## trivalent silicon center (three Si-Si back bonds) plus added fluorine near the (001) Si/Si₂N₂O boundary, 1.0 angstroms inside the silicon from interface 2
hybrid DFT (HSE06) results
remark: one site in one model; the site was built around H, so may be tight; a lower structure may be missing; not checked against measurements
energy gained on binding F from an interstitial site 8.0 Å deep in the Si (positive if bound), with EF at the Si valence-band maximum: 2.26 eV
binding energy with respect to the fluorine interstitial 8.0 Å deep in the silicon (positive when bound) for a Fermi level in the middle of the silicon band gap: 2.82 eV
binding energy Eb vs. F_i located 8.0 Å into the Si (EF at the Si CBM, positive = bound): 2.58 eV

## trivalent silicon center (three Si-Si back bonds) plus added fluorine near the (001) Si/Al₂O₃ boundary, 0.6 Å into the silicon from its lower (001) interface with Al₂O₃ (interface 2)
DFT (r2SCAN) results
remark: one site in one model; the site was built around H, so may be tight; a lower structure may be missing; not checked against measurements
energy gained on binding F from an interstitial site 8.0 Å deep in the Si (positive if bound), with EF at the Si valence-band maximum: 2.77 eV
binding energy with respect to the fluorine interstitial 8.0 Å deep in the silicon (positive when bound) for a Fermi level in the middle of the silicon band gap: 3.15 eV
binding energy Eb vs. F_i located 8.0 Å into the Si (EF at the Si CBM, positive = bound): 2.89 eV